Calculated properties

Formula; Symmetry; System; Theory; EA [eV]
B6 Li1 Si1; Cmce, No. 64; (110)-oriented surface, terminated by B over B and LiSiB4, from the bulk band edges; HSE06; 2.79
S1 Sr3 Te2; P-3m1, No. 164; (10-11)-oriented surface, terminated by half a layer of Sr over Te, Sr and S, from the bulk band edges; HSE06; 2.00